Simulation summary

carbon solute at the Σ3[1-10](111) symmetrical tilt grain boundary in body-centered cubic tungsten, preferred segregation site, areal solute density 1/0.70 nm⁻²; DFT (r2SCAN); distance between the carbon solute and its closest tungsten neighbor 2.15 angstrom; net Bader charge of the C solute -1.64 e; Voronoi polyhedral volume of the C solute atom 10.7 Å3